[r²SCAN+rVV10] clean (0001)-oriented α-Al2O3 slab, top Al atom (originally bonded to 3 O) carrying 3 Cl and 1 en (the surface has 3 H on its O atoms; en = ethylenediamine), 1.37 nm^2 surface supercell (remark: a state may be metastable): Al Bader charge = 2.52 e, combined Bader charge of the ligands = -2.52 e, outward displacement of the Al atom = 2.08 Å, shortest bond length between the Al atom and the surface = 1.85 Å, Nb(Al–surface), remaining = 1
[r²SCAN] MgZn3Se4 (P-43m), Al replacing Mg, alloy with an ordered atomic arrangement: Bader charge of the Al atom in charge state +1 = 2.24 e